Computed values

adsorbed CH3O on Ru(10-15) (cyclopentadienyl precoverage 1.8 nm⁻²), A = 1.69 nm² by RPBE//rev-vdW-DF2 (remark: the same calculation in rev-vdW-DF2 missed its lab check on clean surfaces; the clean surface's cell may differ in width) → change in adsorption energy from the clean surface (positive if weaker) 0.15 eV